compound; system; method; remark; result
gas-phase dissociation Te(NEtMe)2⁻ → Te(NEtMe) + NEtMe⁻; -; ωB97M-V//ωB97X-D3(BJ); not checked against measurements; 0 K dissociation energy 1.56 eV
O-vacancy defect near the SiO2/Si(001) interface, structure 3; distance from interface 1 into the amorphous SiO2: 5.6 Å; HISS; "one site in one model; includes a wider rearrangement of the stack; the same calculation in HSE06 missed its lab check"; thermodynamic transition level ε(+2/0) relative to the Si valence band maximum 0.02 eV